DFT results

ordered InP0.5Sb0.5 (#8)
functional: PBE+D3(BJ)
theoretical band gap: 0.0 eV

BaAgAs (#194), S_As center, sublattice concentration 1/8
functional: LDA
theoretical gap between filled and empty levels: 0.000 eV

geikielite (MgTiO3), neutral Ti_Mg center, 40-site supercell
functional: PBEsol
net spin moment of the cell: 1.999 μB
largest spin moment on one atom: 0.673 μB

BaPbSn2O6 (#121)
functional: PBE
lattice constant a: 5.842 Å
lattice constant c: 8.415 Å
density: 7.840 g/cm³
mean distance to the nearest neighbour: 2.222 Å
shortest distance between two atoms: 2.095 Å

TlInBi2 (#51), (100) face, 4.8 Å thick film
functional: PBEsol
mean distance to the nearest neighbour: 3.229 Å
distance between the film's outermost nuclei: 2.959 Å
shortest distance between two atoms: 3.010 Å

tetragonal MoSi2
functional: PBEsol
density of states within about 0.2 eV of the Fermi level: 0.087 states/eV per atom

AuCu2Al (#47), (110) face, 6.6 Å thick film
functional: MACE-MPA-0 (machine-learned potential)
surface energy: 0.8 J/m2

α-TiCl3, freestanding sheet, 2 ML
functional: PBE+D3(BJ)
mean distance to the nearest neighbour: 2.413 Å
height between the outermost atoms: 8.734 Å
mean spacing of the layers: 5.907 Å

SnC2Si2 (Cm)
functional: r2SCAN
mean distance from C to its 4 nearest neighbours: 1.886 Å

HfCu (#221), (110) face, 6.8 Å thick film
functional: PBEsol
density of states within about 0.2 eV of the Fermi level: 1.369 states/eV per atom

InGaMgO4 (#160), (11-20) face, 6.8 Å thick film
functional: PBE
mean distance to the nearest neighbour: 1.968 Å
distance between the film's outermost nuclei: 5.301 Å
shortest distance between two atoms: 1.869 Å

RhCo2 (P-3m1)
functional: PET-OMat-S (machine-learned potential)
shear modulus (Hill average): 104.6 GPa
Young's modulus (Hill average): 264.8 GPa
elastic constant C11: 359.9 GPa
elastic constant C12: 114.1 GPa
elastic constant C13: 92.84 GPa
elastic constant C33: 374.5 GPa

Mg2SnGeN4 (Pc)
functional: r2SCAN
volume: 13 Å³/atom

SiC3 (P-4m2)
functional: MACE-MPA-0 (machine-learned potential)
bulk modulus: 213 GPa

diamond cubic Si (Fd-3m), (001) surface, 8.2 Å film, hydrogen-capped
functional: SevenNet-l3i5 (machine-learned potential)
surface energy relative to the bulk and H2 molecules: 0.464 J/m²

KMgBi (#129), (100) face, 9.7 Å thick film
functional: r2SCAN
ionization energy: 3.5 eV

Cd2HgSTe2 (Imm2)
functional: PET-OMat-S+D3(BJ) (machine-learned potential)
volume: 32 Å³/atom

GeAsSe (#52), freestanding sheet, 1L
functional: PBEsol+D3(BJ)
ionization energy: 5.4 eV

Ga3Al2PSb3As (#8)
functional: HSE06@PBE
theoretical band gap: 0.8 eV

Sc2Ta2GaAs (#22), (110) face, 11.4 Å thick film
functional: PBE
mean distance to the nearest neighbour: 2.729 Å
distance between the film's outermost nuclei: 10.22 Å
shortest distance between two atoms: 2.671 Å

w-BN (#186), (10-10) face, 13.2 Å thick film
functional: PBE
electron affinity: 2.6 eV
experiment: BN (cubic, F-43m): electron affinity = -0.3 eV

MoCr2Ge6 (#21)
functional: r2SCAN
energy of formation: 0.2 eV/atom

SrCo2As2 (#139), (101) face, 7.5 Å thick film
functional: RPBE
density of states within about 0.2 eV of the Fermi level: 0.572 states/eV per atom
largest spin moment on one atom: 0.000 μB

InGa2Al3P6 (#157)
functional: PBE
energy of formation: -0.5 eV/atom

TaNbN (#129)
functional: PET-MAD-S 1.6 (machine-learned potential)
remark: without LO-TO splitting
top optical phonon: 609 cm-1

wurtzite ZnSe (#186), (11-20) face, 11.9 Å thick film
functional: HSE06+D3(BJ)
ionization energy: 6.4 eV
experiment: ZnSe (F-43m): ionisation energy = 6.82 eV (vacuum-cleaved surface)

HfTiSi3Ge (Cm)
functional: PBEsol
density of states within about 0.4 eV of the Fermi level: 0.304 states/eV per atom

HfZrCN (#160)
functional: MACE-MPA-0 (machine-learned potential)
volume: 12 Å³/atom

VSnSe4 (#10), freestanding sheet, 2 ML
functional: PBE
remark: doubtful
largest spin moment on one atom: 1.182 μB

ferroelectric LiNbO3, neutral Li_i center, vs. pure elements, 40 atoms/cell
functional: MACE-MPA-0 (machine-learned potential)
defect formation energy: -2.1 eV

WMo2C3 (#8), (010) face, 7.2 Å thick film
functional: PBEsol
density of states within about 0.2 eV of the Fermi level: 0.447 states/eV per atom

ordered Cd0.5Zn0.5O (#160), (11-20) face, 10.0 Å thick film
functional: MACE-MPA-0+D3(BJ) (machine-learned potential)
surface energy: 0.9 J/m2